Compound  System  Method  Remark  ¹⁷O QCC (C_Q) [MHz]  Quadrupole asymmetry parameter η
amorphous InGaZnO4 of low density (5.53 g/cm³)  O atom (bonded to 2 In and 1 Zn; to 3 In and 1 Zn without the defect; 2.65 Å from the defect) at an O vacancy (charge +2; the missing O was bonded to 2 In and 1 Ga; nearest metals In at 2.2 Å, Ga at 2.3 Å, In at 2.4 Å, In at 3.3 Å and Ga at 3.6 Å)  DFT (r2SCAN)  such values missed their lab check; a learned potential made the glass  6.71  0.20